Computed values

Ba<sub>3</sub>Fe<sub>2</sub>S<sub>6</sub> (I4/mmm) by PET-OMat-S (machine-learned potential) (remark: not the ground state; without LO-TO splitting) -> highest zone-center phonon 345 cm⁻¹
Sc<sub>2</sub>FePd (P4/mmm) by HSE06 -> density of states within about 0.4 eV of the Fermi level 0.202 states/eV per atom, highest zone-centre vibration of the computed cell 337.4 cm⁻¹
Sr<sub>2</sub>Ag<sub>3</sub>In (Cm), under an applied pressure of 3 GPa by HSE06 -> calculated band gap 0.00 eV
CsVS<sub>3</sub> (C222<sub>1</sub>) by PET-OMat-S (machine-learned potential) -> lowest optical phonon at the zone centre (negative if imaginary) -72.81 cm⁻¹